Computed values

Formula, Symmetry, Case, Method, Hole effective mass m_h* harmonically averaged over directions [mₑ], Strain energy [meV atom⁻¹], Tension-positive uniaxial stress [GPa]
GeSi2, Cm, uniaxially strained by +1.6% along [010], GFN1-xTB (tight binding), 0.382, 1.880, 1.534